| Formula | System | Theory | Remark | Cleavage work within the MoSi<sub>2</sub> film or substrate, leaving its interfacial layer attached [J/m2] |
|---|---|---|---|---|
| the coincidence interface of tetragonal MoSi2(110) with two sheets of graphene | matched at 4:13 surface cells, rotated by 13.9°, graphene strained by 2.1% and 1.8% | rev-vdW-DF2 | not checked against measurements; an idealized interface; its electronic or magnetic state is unsure | 4.37 |